Simulation summary

1. 4H-SiC (space group P63mc), W on Si's site, 4H polytype, charge +1, spin 1/2, on the quasi-cubic site of Si, about Cs symmetry, nucleus: Si with 4 C at 1.87 to 1.91 Å, 3.06 Å from the atom with the most spin, mean of 2 alike: PBEsol on HSE06 geometries net spin on the atom (in its Voronoi cell) 0.008 electrons
2. amorphous Si3N4 network, reaction Si-N + HCl → Si-Cl + H-N of one molecule with one Si-N bond, breaking one 1.65 Å bond, chosen for its low saddle-point energy, between an attacked Si with 4 N ligands and a leaving N linking 3 Si at 118° and 132° to the bond: r²SCAN+rVV10 (remark: this method missed its lab check on reaction energies; a learned potential made the glass; the molecule falls apart with no barrier; the attacked bond doesn't fully break) reaction energy (from the free gas and the empty glass, negative if favourable) -0.06 eV
3. dissociative electron capture by gaseous GaHCl to give GaCl⁻ and atomic hydrogen: PBE0-D3(BJ)//ωB97X-D3(BJ) (remark: not checked against measurements) thermochemical threshold energy at 0 K 0.70 eV
4. Ta(NH2)(HF)F2* dissociation into Ta(NH2)F2* + HF* on the nitrogen-terminated (10-11) surface of ε-TaN: harmonic transition-state theory on optB88-vdW//rev-vdW-DF2 (remark: the same calculation in rev-vdW-DF2 missed its lab check on barriers; a reactant or product has no intact minimum) log10 of the forward rate constant in s⁻¹ (200 °C) 12.0, log10 of the forward rate constant in s⁻¹ (300 °C) 12.3, log10 of the forward rate constant in s⁻¹ (400 °C) 12.5